First-principles data

Compound & Space group & Theory & Energy difference E_alt − E_crystal for the most stable alternative structure found by a search (both relaxed solely with a machine-learning potential) [meV atom⁻¹] \\
\hline
F5 Mn2 Tl1 & Cmmm & a learned potential & -7 \\